First-principles data

We ran r²SCAN+rVV10 on a titanium dopant on a bismuth site in BiSbTe3 in P2/m, No. 10 (alloy with an ordered atomic arrangement) and found that its number of singly occupied orbitals in the +1 charge state is 0.0, its number of singly occupied orbitals in the 0 charge state is 1 and its μ_Ti in the PAW sphere at defect charge state q = 0 is 0.92 μB.